Task: estimate the HSE06 on r²SCAN geometries result for an In atom (bonded to 6 O; 2.58 Å from the defect) at interstitial H (charge -1; as a hydroxyl; nearest metals In at 2.4 Å, In at 2.6 Å, In at 2.6 Å, Ga at 2.7 Å and In at 3.0 Å) in amorphous indium gallium zinc oxide with an atomic ratio of In:Ga:Zn = 5:1:3 (remark: such values missed their lab check, which had only other elements; a learned potential made the glass; the structure isn't a minimum in HSE06; it may ionize in a larger cell; metals trap two of the electrons, and in HSE06 such forms are almost never as stable as charge +1).
Answer: ¹¹⁵In quadrupole coupling C_Q (eQV_zz/h) -220 MHz

Task: estimate the r²SCAN ΔSCF result for Sb on Ga's site in wurtzite GaN (space group P63mc) (charge +2, atom: N with 1 Sb at 1.99 Å and 3 Ga at 2.01 to 2.02 Å, 2.0 Å from the defect) (remark: such values missed their lab check).
Answer: N 1s XPS chemical shift relative to the defect-free host 1.63 eV, initial-state contribution to the N 1s core-level shift relative to the perfect crystal 1.77 eV and screening contribution to the N 1s binding-energy shift with respect to the pristine crystal -0.14 eV

Q: What does r²SCAN+rVV10 give for a free-standing (011) film of 8 cation layers cut from polar orthorhombic (Pca21) ZrO2 (polar axis c, at -3% biaxial strain, with 1 × (OH⁻ added on the positive face and H⁺ added on the negative face) per 36 Å² cell) (remark: not checked against measurements; it may have no barrier to the lower form; only metastable)?
A: The mean Bader charge of the cations in cation layer 7 from the face the polarization points toward is 2.68 e and the mean Bader charge of the cations in cation layer 8 from the face the polarization points toward is 2.63 e.

Q: What does PBEsol on r²SCAN+rVV10 geometries give for a (111) superlattice of perovskite SrTiO3 and CaTiO3 (3 and 1 cation planes in turn, stress-free, space group P1, pseudocubic axes a ≤ b ≤ c) (remark: this method missed its lab check)?
A: The high-frequency dielectric constant along a is 6.13, the b-axis optical permittivity is 6.12 and the optical dielectric constant along the c axis is 6.16.